With r2SCAN, we obtain for Te substituting for P in RbZnP in P6̄m2 (1 in every 12 substituted) a lattice constant a of 4.114 Å, a lattice constant c of 5.500 Å, a mean distance from the doped site to its 3 nearest neighbours of 2.700 Å and a change in volume per atom of 2.903 %.

With r2SCAN, we obtain for a (101̄0) slab of PdNiIn₃ in P3̄m1 (7.7 Å thick film) a surface energy of 1.2 J/m2.

With r2SCAN, we obtain for the (110) surface of MgPd2Cu in Fm-3m (10.7 Å film) a surface energy of 1.4 J/m2.

With r2SCAN, we obtain for a (010) slab of SrAu₂SnSe₄ in I222 (11.8 Å thick film) an electron affinity of 4.1 eV.

With r2SCAN, we obtain for Ca₃MgMo₄O₁₆ in C2 a volume of 12 Å³/atom.

With r2SCAN, we obtain for Te substituting for At (site 1 of 2) in LaFAt₂ in R3m (1 in every 14 substituted) (remark: doubtful: it includes the strain energy of another functional's geometry) a substitution energy of 2.2 eV.

With LDA, we obtain for the (100) surface of BaCaZn in P4/nmm (9.6 Å film) (remark: doubtful) a density of states within about 0.2 eV of the Fermi level of 0.997 states/eV per atom.

With PBEsol, we obtain for C substituting for N (next to 6 W) in W2MoN3 in P-6m2 (1 in 12) a substitution energy of -0.3 eV.

With r2SCAN, we obtain for a neutral Mg-on-La antisite defect (site 1 of 5) in MgLa₁₂Al₃ in P4/mmm (cell size N_atoms = 32) a mean outward shift of the defect site's first shell of neighbours of -0.068 Å and a largest shift of a host atom of 0.108 Å.

Calculations on ZnIn2Se2S2 in Cmm2 with PET-OMat-S (machine-learned potential) yield an energy of formation of -0.6 eV/atom.

Calculations on NbIrPb in F-43m with PBEsol yield a mean electron mass of 0.23 m_e.

Calculations on the (11-20) surface of Ca2NCl in P63/mmc (3.6 Å film) with r²SCAN+D3(BJ) (remark: doubtful: it includes the strain energy of another functional's geometry) yield a surface energy of 0.9 J/m2.

With HSE06, we obtain for neutral interstitial O in NaAuO₂ in Cmcm (cell size N_atoms = 48) a computed widest gap near the Fermi level of 2.894 eV and a computed gap between filled and empty levels of 2.894 eV.

Calculations on a (101) slab of V₅Pt₄Ni in P4/mmm (7.9 Å thick film) with HSE06 yield a density of states within about 0.2 eV of the Fermi level of 0.670 states/eV per atom.

With r2SCAN, we obtain for Mg substituting for In (site 3 of 4) in In4Ga4P7As in Cm (12.5% Mg) a lattice constant a of 13.47 Å, a lattice constant b of 4.004 Å, a lattice constant c of 13.96 Å, a mean distance from the doped site to its 4 nearest neighbours of 2.489 Å and a change in volume per atom of -0.522 %.

With PBEsol, we obtain for a neutral I vacancy (site 1 of 4) in TlAlI₄ in P2₁/c (cell size N_atoms = 24) a net spin moment of the cell of 1 μB and a largest spin moment on one atom of 0.286 μB.